Calculated properties

crystal & symmetry & system & method & remark & result \\
\hline
MoWTa2P4 & Cm & - & DFT (r2SCAN) & - & near-Fermi-level density of states (DOS, window half-width ≈ 0.4 eV) 0.396 states/eV per atom \\
MoB2 & P63/mmc & - & DFT (PBEsol) & - & near-Fermi-level density of states (DOS, window half-width ≈ 0.4 eV) 0.291 states/eV per atom \\
MoW2N3 & Pmn21 & point defect O(N) (next to 3 Mo and 3 W), doped with 16.7% oxygen & PW91 & - & near-Fermi-level density of states (DOS, window half-width ≈ 0.4 eV) 0.366 states/eV per atom \\
PaSO & F-43m & point defect P(S), 1-in-8 replacement & DFT (r2SCAN) & - & near-Fermi-level density of states (DOS, window half-width ≈ 0.4 eV) 1.292 states/eV per atom \\
PdNiPt2Si4 & Pm & - & WC & - & near-Fermi-level density of states (DOS, window half-width ≈ 0.4 eV) 0.272 states/eV per atom \\
Y3Au4 & R-3 & - & DFT (r2SCAN) & - & near-Fermi-level density of states (DOS, window half-width ≈ 0.4 eV) 0.575 states/eV per atom \\
CuO & P42/mmc & - & vdW-DF-C09 & - & near-Fermi-level density of states (DOS, window half-width ≈ 0.4 eV) 0.550 states/eV per atom \\
body-centered cubic Mo & - & point defect W(Mo), doped with 3.12% tungsten & DFT (PBEsol) & - & near-Fermi-level density of states (DOS, window half-width ≈ 0.4 eV) 0.633 states/eV per atom \\
PtPd2NiSi2 & P-4m2 & Au substituting for Pt, 1 in 4 & BLYP & - & near-Fermi-level density of states (DOS, window half-width ≈ 0.4 eV) 0.451 states/eV per atom \\
GeSi3C3Sn & P3m1 & point defect V(Si)⁰ (site 3 of 3), simulation box of 32 atoms & DFT (PBEsol) & - & near-Fermi-level density of states (DOS, window half-width ≈ 0.4 eV) 0.170 states/eV per atom \\
CrMoC2 & P63/mmc & vanadium substituting for molybdenum, 1-in-8 replacement & DFT (PBE) & - & near-Fermi-level density of states (DOS, window half-width ≈ 0.4 eV) 0.405 states/eV per atom \\
Sn2Ge2Te5Se3 & - & two-dimensional crystal & DFT (r2SCAN) & - & near-Fermi-level density of states (DOS, window half-width ≈ 0.4 eV) 0.391 states/eV per atom; mixing energy relative to isostructural SnGeSe4 and SnGeTe4 sheets 33.60 meV atom⁻¹ \\
TiZrSe2Te2 & - & point defect I(Se) (next to 2 Ti and 1 Zr) in a sheet, doped with 12.5% iodine & DFT (PBE) & doubtful & near-Fermi-level density of states (DOS, window half-width ≈ 0.4 eV) 0.393 states/eV per atom \\
Ti7TaSi8 & Pmmm & - & DFT (PBE) & - & near-Fermi-level density of states (DOS, window half-width ≈ 0.4 eV) 0.581 states/eV per atom \\
δ′-NbN & P63/mmc & - & SCAN & - & near-Fermi-level density of states (DOS, window half-width ≈ 0.4 eV) 0.184 states/eV per atom \\
NaAlSi & Cmme & neutral Na vacancy, under -1% of biaxial strain in the (110) plane, 24-atom cell & DFT (PBE) & - & near-Fermi-level density of states (DOS, window half-width ≈ 0.4 eV) 0.191 states/eV per atom \\